Simulation summary

Q: What does PBEsol give for tetragonal LiSrAs (No. 129) (remark: doubtful)?
A: The static dielectric constant is 20.6.

Task: estimate the r2SCAN+D3(BJ)-ATM result for trigonal Hf$_2$SnS$_4$Se$_2$ (No. 164).
Answer: volume 23.9 Å³ per atom

Task: estimate the rVV10 result for triclinic Hf$_2$Sn$_2$Te$_5$S$_3$ (No. 1) (remark: doubtful: the cell and its end members may not have kept one structure).
Answer: energy of mixing from HfSnS4 and HfSnTe4 in the C2/m structure -14.91 meV/atom

Q: What does r2SCAN give for orthorhombic HfZr$_2$O (No. 65)?
A: The phonon-limited resistivity at 300 K is 24.0 μΩ cm.

Task: estimate the r2SCAN result for HPbSeCl (C2/m).
Answer: calculated band gap 2.07 eV

Q: What does r2SCAN give for tetragonal CoNiCu$_2$ (No. 119)?
A: The magnetic moment is 0.59 μB per atom.

Task: estimate the r2SCANh result for Mg2Hg2SeTe3 (P-4m2).
Answer: calculated smallest direct gap 1.365 eV

Q: What does LDA give for TiPdSi2 (Pmn21)?
A: The calculated band gap is 0.00 eV.

Q: What does PBEsol give for rhombohedral HgInPTe (No. 160) (under biaxial strain of +3% in the (10-10) plane, other dimensions fixed)?
A: The density of states within about 0.2 eV of the Fermi level is 0.050 states/eV per atom, the energy relative to the unstrained cell is 19.18 meV/atom and the mean in-plane stress, positive in tension is 3.238 GPa.

Q: What does PBEsol+D3 give for LiCa2AsO (P4/mmm)?
A: The lowest optical phonon at the zone centre (negative if imaginary) is 113.8 cm⁻¹.

Task: estimate the MS1 result for tetragonal NbNi$_4$ (No. 87).
Answer: volume 11.7 Å³ per atom

Q: What does HISS give for ZrIrNiSi2 (I-4m2)?
A: The elastic constant C33 is 410.4 GPa, the elastic constant C44 is 101.9 GPa, the Poisson's ratio (Hill average) is 0.280, the longitudinal speed of sound in a polycrystal is 6.352 km/s, the transverse speed of sound in a polycrystal is 3.514 km/s and the elastic Debye temperature is 481.3 K.

Task: estimate the PET-MAD-S 1.6+D3(BJ) (machine-learned potential) result for tetragonal Mg$_2$PbZnSe$_4$ (No. 121) (remark: without LO-TO splitting).
Answer: highest zone-center phonon 277 cm⁻¹

Q: What does LDA give for trigonal Pb$_2$SrS$_3$ (No. 164) (remark: doubtful)?
A: The static dielectric constant is 37.3.

Q: What does mBJ give for orthorhombic ZnGa$_2$SnN$_4$ (No. 25) (remark: doubtful)?
A: The hole mass (harmonic mean over directions) is 0.972 m_e.

Task: estimate the PET-OMat-S (machine-learned potential) result for tetragonal YV$_2$Ge$_2$ (No. 139) (remark: without LO-TO splitting).
Answer: highest zone-center phonon 289 cm⁻¹